According to r2SCAN meta-GGA, Sc6PtP2S3 (C2/m) has an electrons per atom (filled shells, Sc 3d) of 1.9, a band centre from the Fermi level (filled shells, Sc 3d) of -3.19 eV, an electrons per atom (filled shells, Pt 5d) of 9.0, a band centre from the Fermi level (filled shells, Pt 5d) of -3.75 eV, an electrons per atom (filled shells, P 3p) of 4.1 and a band centre from the Fermi level (filled shells, P 3p) of -3.36 eV.
According to r2SCAN+rVV10 shifted to the HSE06 gap, Cs2 Se1 Te2 V1 (C2/m) has a refractive index at long wavelengths of 2.28, an electronic permittivity of 5.19, a refractive index at 589 nm of 2.71, a birefringence at long wavelengths of 0.364, a birefringence at 589 nm of 0.925 and an onset of direct absorption at 1 per μm of 1.89 eV.
According to r2SCAN+rVV10, C<sub>2</sub>H<sub>4</sub>O (P2<sub>1</sub>/c) has a hole mass (along b) of 2.7 m_e, a hole mass (at 2° from the normal to the ab plane) of 6.7 m_e and a hole mass (at 2° from a) of 10 m_e.
At the r2SCAN+rVV10 level, Ga2SnSb (I-42d) shows a mean Bader basin volume (Ga) of 22.8 Å³, a mean Bader basin volume (Sn) of 32.7 Å³ and a mean Bader basin volume (Sb) of 36.0 Å³.